First-principles data

* migration of the O atom deeper into Ru at its (10-10) surface, 1.4 × 10¹⁴ O atoms/cm², migration from the most favorable site no deeper than 2.15 Å to the most favorable one 2.15–4.3 Å deep: BEEF-vdW on rescaled rev-vdW-DF2 geometries (remark: not checked against measurements; not the effective barrier, as the route passes a lower minimum that would trap the atom) energy of the saddle point relative to the starting site (without zero-point energy) 1.71 eV